Formula, Symmetry, System, Functional, Remark, Result
Ga vacancy near the interface of Si3N4 on polar Al0.25Ga0.75N, -, "5.8 Å into the Al0.25Ga0.75N from interface 1, the metal face, (0001), of Al0.25Ga0.75N against Si3N4, at a site bonded to 4 N", DFT-r2SCAN, one site in one model; a metastable level in HSE06; the defect moves or rebonds away from this site; the same calculation in HSE06 missed its lab check, "ε(+3/+2) − E_VBM, Al0.25Ga0.75N 0.52 eV; ε(+2/+1) − E_VBM, Al0.25Ga0.75N 0.37 eV; ε(+1/0) − E_VBM, Al0.25Ga0.75N 0.01 eV"
ZnF2(110) slab, -, "ligand transfer F* + BBr3 → Br* + BFBr2, which hands Br to a top Zn atom (originally bonded to 5 F), 1.65 nm² cell", RPBE//r2SCAN+rVV10, not checked against measurements; the product has a lower form, "E_rxn, isolated reactants to isolated products -0.40 eV; energy of the desorbed gaseous product relative to its adsorbed state -0.26 eV"
clean (110) surface of In0.5Ga0.5As, -, "Cl atom (bonded to Hf, and to In of the surface) of intact adsorbed HfCl4, coverage 0.69 per nm²", PBEsol ΔSCF on r2SCAN+rVV10 geometries, not checked against measurements; the alloy is an ordered stand-in, Cl 2p3/2 binding energy minus that of Cl bonded to Hf in gaseous HfCl4 -1.96 eV
RhCl(PF3)2(a) → RhCl(PF3)(a) + PF3(a) on boron-precovered rhodium (111) at 23.5 B nm⁻², -, 1.57 nm² cell, RPBE//rev-vdW-DF2, "the layer has a lower arrangement that the search missed; the barrier may be far too high, as the path may not begin at the reactant's lowest pose; the surface itself rearranges; the search may have missed a lower arrangement of the layer", TS energy vs. gas-phase reactant -1.62 eV
Re at the (11-21)[1-100] symmetric tilt grain boundary in hcp Ru, -, "substituting for Ru on the boundary plane, one solute atom per 0.84 nm²", DFT-r2SCAN, this method missed its lab check, "solute binding energy relative to a substitutional site in bulk Ru, negative if bound -0.02 eV"
a single In adatom on Cu(110), -, -, DFT-PBEsol, the same calculation in r2SCAN+rVV10 missed its lab check on metal adatoms, adsorption energy referenced to the isolated gas-phase atom (negative if bound) -3.356 eV
reaction [Pt(C2O4)(H2O)2](aq) ⇌ [Pt(C2O4)(OH)(H2O)]⁻(aq) + H⁺(aq), -, "ligand, in any protonation state: oxalate", ωB97M-V/SMD//B3LYP-D4 with 12 explicit outer waters, this method missed its lab check; the method's mean absolute error on like measurements is 1.6 log units, pK_a at 25 °C 4.8; ΔG°_rxn(25 °C) 27.1 kJ/mol
gaseous TiH3, -, name: titanium trihydride, binary-encounter-Bethe (BEB) theory on G0W0 levels//ωB97X-D3(BJ), not checked against measurements, peak electron-impact total ionization cross section (TICS) 5.64 Å²; incident electron energy at maximum ionization cross section 66 eV
GaAs, -, "Ga-on-As antisite complexed with O substituting for As, charge -1, Cs symmetry", RPBE at r2SCAN's lattice, -, "⟨d(O–Ga)⟩ (defect O, 3 neighbors, 64-site cell, 1 k-point) 2.048 Å"
amorphous oxide of Ga and Zn in the atomic ratio 1:1, -, "O atom (bonded to 2 Ga and 2 Zn at 1.91 to 2.01 Å), defect-free, quenched sample 8", LAK on r2SCAN geometries, "such values missed their lab check; a learned potential made the glass; the sign means little, as η is near 1", nuclear quadrupole coupling constant C_Q of ¹⁷O 1.84 MHz
"O-vacancy defect with NH added, near the a-Al2O3/a-SiO2 heterointerface", -, 1.2 Å into the amorphous Al2O3 from interface 1, DFT-HSE06, one site in one model; the passivant doesn't stay bonded at the defect, "total spin magnetisation in charge state +1 1 μB; maximum on-site spin moment from Hirshfeld partitioning, on N, charge state +1 0.70 μB"
a-SiO2 with 1.4 free OH/nm², -, "one impact of a neutral 25 eV H atom, incident along the normal, on a line that passes 0.34 Å from O 0.6 Å below the top and 1.46 Å from Si 1.2 Å below the top, slab at 0 K, depths below the host's highest atom, negative above it", r2SCAN molecular dynamics, "one trajectory, not a mean; a learned potential made the glass", projectile nearest-neighbour distance after 0.1 fs 2.82 Å; projectile nearest-neighbour distance after 1 fs 2.20 Å; projectile nearest-neighbour distance after 2 fs 1.58 Å; projectile nearest-neighbour distance after 2.9 fs 0.98 Å; projectile nearest-neighbour distance after 3.8 fs 0.57 Å; projectile nearest-neighbour distance after 4.1 fs 0.62 Å
Al, Fm-3m, "Bi migration by the vacancy mechanism, on Al's site, paired with a vacancy of Al", DFT-r2SCAN, not checked against measurements, "3D migration barrier 0.83 eV; E_saddle,max (solute hops) − E_min (solute–vacancy pair) 0.26 eV; solute–vacancy binding energy (positive = attractive) 0.53 eV"
ordered AlSb0.5As0.5, "P-4m2, #115", "Sn substituting for As, an ordered alloy", r2SCAN+rVV10 with HSE06 band edges, this method missed its lab check on levels, "zero-phonon line (ZPL) for electron capture at q = 0 0.90 eV; relaxation energy for electron capture in charge state 0 0.17 eV; ⟨ħω⟩ (e⁻ capture, initial q = 0) 34 meV; lower-bound Huang-Rhys factor for capture of an electron by the defect with charge 0 4.9; classical barrier for electron capture by multiphonon emission at a center of charge 0 0.81 eV; emission linewidth at 300 K for electron capture by the 0 charge state 0.23 eV"
hydroxyl-terminated monoclinic HfO2(-111) with 2.3 terminal and 2.3 bridged OH per nm², -, "band of the O-H stretch of hydrogen-bonded OH bonded to two Hf (2 modes per cell) at the reacting site before the step O-H* + SiCl4 → O-SiCl3* + HCl, 1.3 nm² cell", DFT-PBEsol, not checked against measurements, infrared band strength per cell for out-of-plane polarisation 93 km/mol
beta-Ga2O3, C2/m, "S on O's site next to a vacancy of O, on the O site with 3 Ga neighbours at a mean 1.91 Å and the O site with 3 Ga neighbours at a mean 1.91 Å, net spin 1 μB at charge +1 and 0 μB at charge 0, in a metastable form at charge 0", DFT-r2SCAN, one charge is never the lowest (negative U); the host also self-traps holes; such energies were too low in their lab check, "vertical optical emission energy, defect to valence band, charge 0 before capture 0.64 eV"
CoSi2, "Fm-3m, #225", "Sb substituting for Co, rich limits set by the pure elements or spontaneous vacancies, ignoring other compounds", PBEsol on r2SCAN geometries, not checked against measurements, heat of solution of bulk antimony at the Co-rich limit 4.04 eV; heat of solution of bulk antimony at the Si-rich limit 2.30 eV
"zinc-blende ZnS(110), with one H2S for each top Zn, a third of them split into SH and H", -, "surface S atom (bonded to 2 H, and to Hf of the adsorbate; donating an H bond to S; 1.6 Å above the adsorbate-free surface's top heavy atom) beside reacted HfCl4 (turned into Cl4H2HfS (with H2S from the slab, on S and Zn)), coverage 0.82 per nm²", HSE06 ΔSCF on r2SCAN+rVV10 geometries, "its lab check passed, but had no case like this; the surface is metastable, as it has a lower form; other products may be lower", binding energy Eb of the sulfur 2p3/2 level with respect to the vacuum level of the surface without adsorbates (calibrated to one measured line) 168.74 eV; S 2p3/2 chemical shift referenced to the substrate's own S 2p3/2 line 2.38 eV
tetragonal rutile SnO2, -, "W substituting for Sn, charge +2", r2SCAN + T-matrix, not checked against measurements; the defect's scattering is probably a little low; a charged defect's resonance can depend on the cell's size; the change in the bonds probably reaches beyond the atoms calculated, "first (lowest) phonon-scattering resonance frequency, from phase shifts, whether sharp or broad 2.2 THz"
alpha-Al2O3, "R-3c, #167", "C substituting for Al, net spin 1 μB at charge -2 and 2 μB at charge -3", DFT-r2SCAN, one charge is never the lowest (negative U); the spin is unsure; such values missed their lab check, "E_rel (q = -2, from the q = -3 geometry) 1.40 eV; S (q = -2, from the q = -3 geometry) 24; accepting-mode phonon energy ħΩ for charge state -2, along the -2/-3 configuration coordinate 50 meV; E_rel (q = -3, from the q = -2 geometry) 1.80 eV; S (q = -3, from the q = -2 geometry) 24; accepting-mode phonon energy ħΩ for charge state -3, along the -2/-3 configuration coordinate 69 meV"
C interstitial near the Al2O3/4H-SiC(0001) interface, -, "1.7 Å into the amorphous Al2O3 from interface 2, the C face, (000-1), of 4H-SiC against Al2O3, bonded to 1 Al + 2 O at charge 0, bonded to 2 Al + 1 O at charge -4", DFT-HSE06, one site in one model; its rebonding leaves an atom further out short of a bond; involves a charge that breaks a bond of the interface's own; the defect moves or rebonds away from this site, "total spin magnetisation in charge state -1 1 μB; C–O bond length, the shortest bond of the C atom, in charge state -1 1.246 Å; atomic charge of C in the intrinsic atomic orbital basis, charge state -1 0.32 e; maximum on-site spin moment from Hirshfeld partitioning, on C, charge state -1 0.60 μB"
In2O3 in non-crystalline form, -, "one He atom, at one cell's bottleneck, in a ring of 4 In and 4 O atoms, centred 1.41 Å from the nearest atom of the undisturbed glass, closest contact He to In 2.17 Å", rev-vdW-DF2 on r2SCAN+rVV10 geometries, not checked against measurements; a learned potential made the glass; bonds of the glass change, "overall permeation barrier along the optimal minimum-energy path (MEP) through the glass, referenced to the isolated gas species 1.48 eV; diffusion barrier (highest point on the lowest-barrier path through the glass, relative to the lowest-energy site) 1.22 eV"
cubic Y2O3, -, "F substituting for O complexed with Zr substituting for Y, charge -1, spin 1/2, on the Y site with 6 O at a mean 2.28 Å, about C1 symmetry, nucleus: Zr with 5 O at 2.07 to 2.44 Å, part of the defect, 3.94 Å from the atom with the most spin", DD-PBE0 on HSE06 geometries, hardly checked against measurements for such a metal; the isotropic part lacks core polarization, Zr-91 spin-dipolar hyperfine constant A_dip (A∥ = A_iso + 2A_dip) -0.19 MHz
the reaction HCOOH* → HCO* + OH* on Mo(321) precovered with 2.4 (Cp) per nm², -, 1.67 nm² cell, r2SCAN+rVV10//rev-vdW-DF2, the same calculation in rev-vdW-DF2 missed its lab check on clean surfaces' barriers; the layer has a lower arrangement that the search missed, reaction barrier measured from the adsorbed reactant 0.17 eV
cubic diamond (C), -, "substitutional S complexed with interstitial C, charge +1, spin 1/2, about C1 symmetry, nucleus: C with 3 C at 1.33 to 1.47 Å and 1 S at 1.73 Å, part of the defect, 1.33 Å from the atom with the most spin", PBEsol on HSE06 geometries, -, isotropic ¹³C hyperfine coupling constant -19.7 MHz; axial component b of the carbon-13 hyperfine tensor (A∥ = a + 2b) -2.58 MHz; N↑ − N↓ in the atom's Voronoi cell 0.009 electrons
GaP, -, "N substituting for P complexed with Si substituting for Ga, charge 0, spin 1/2, about Cs symmetry, nucleus: Ga with 1 N at 2.12 Å and 3 P at 2.39 to 2.41 Å, 3.29 Å from the atom with the most spin", PBEsol on HSE06 geometries, "probably depends on the cell's size; rough, as it's sensitive to the k-mesh; the isotropic part lacks core polarization", "Fermi contact term for ⁶⁹Ga 138 MHz; b(⁶⁹Ga) (axial hf term, A∥ = a + 2b) 7.10 MHz"
oxygen-vacancy–hydrogen complex near the interface of an amorphous La2O3 film on amorphous SiO2, -, 1.8 Å into the amorphous La2O3 from interface 1, DFT-r2SCAN, one site in one model; the defect moves or rebonds away from this site; a lower structure may be missing; the passivant doesn't stay bonded at the defect; includes a wider rearrangement of the stack; an unsure charge correction; not checked against measurements, "Eb (positive if bound) vs. interstitial H 5.5 Å into amorphous La2O3, EF at the valence band maximum of amorphous La2O3 -0.39 eV; H binding energy relative to interstitial H 5.5 Å into a-La2O3, positive if bound, EF at midgap of a-La2O3 -0.39 eV"
Si3H8* → SiH3SiHSiH3* + H* on Si-terminated TaSi2(10-12) with 11.8 Si/nm² preadsorbed, -, 1.53 nm² cell, optB88-vdW//rev-vdW-DF2, the same calculation in rev-vdW-DF2 missed its lab check on clean surfaces' barriers; it binds differently on the clean surface, "transition-state destabilization relative to the clean surface, both energies referenced to the gas (positive = less stable) 0.48 eV"
otherwise H-covered GaN(0001), -, "reaction SiH4(g) + NH2* → NH(SiH3)* + H2(g) (exchange with a surface group; the two bonds swap partners) at a surface Ga atom, H on three top atoms in four, a neighbouring Ga bears H, 1.05 nm² cell", r2SCAN+rVV10, not checked against measurements; a higher saddle may lie on the way; the saddle covers only a later part of the step; the saddle covers only part of the step; the surface rearranged as it relaxed, reverse barrier height with respect to the products in their adsorbed state 0.37 eV
extra O atom at an interstitial site near the amorphous Al2O3/amorphous InGaZnO4 interface, -, "0.5 Å into the amorphous InGaZnO4 from interface 2, bonded to 1 O + 1 Zn at charge +2, bonded to 1 Al + 2 In + 1 Zn at charge -2", HISS, one site in one model; shallow levels aren't counted; includes a wider rearrangement of the stack; its depth differs with its charge, thermodynamically stable charge state with EF at the valence band maximum of amorphous InGaZnO4 2 e; defect charge state with the Fermi level at the conduction band edge of amorphous InGaZnO4 -2 e
aqueous-phase hydrolysis of the Y-O linkage by water in the Y(OH)2(H2O)-OY(OH)2(H2O) cluster representing Y2O3, -, "3 further explicit waters, in pure water, hydrolysis", ωB97M-V/SMD//B3LYP-D4, "this method missed its lab check; includes the metal's uptake of water; the metal may hold too few waters; forms with a further bridge, which can be much lower, were left out", electronic energy change from isolated reactants to the transition state for yttrium–oxygen bond cleavage -108.2 kJ/mol; electronic energy of the product complex relative to the isolated reactants -106.5 kJ/mol
"amorphous mixed oxide of indium, gallium and zinc in the atomic proportions 1:3:6", -, "Ga atom (bonded to 4 O; 2.50 Å from the defect) at interstitial H (charge -1; as a hydroxyl; nearest metals Ga at 2.5 Å, Zn at 2.5 Å, In at 3.0 Å, In at 3.0 Å and Ga at 3.0 Å)", DFT-r2SCAN, "not checked against measurements; a learned potential made the glass; it may ionize in a larger cell; metals trap two of the electrons, and in HSE06 such forms are almost never as stable as charge +1; without the cell's charged background, about 0.2 eV higher per unit of positive charge; with the core hole its sign may differ", initial-state Ga 1s core-level shift (CLS) from the mean Ga binding energy in the defect-free film 0.00 eV; change in the atom's initial-state Ga 1s binding energy on introducing the defect -0.03 eV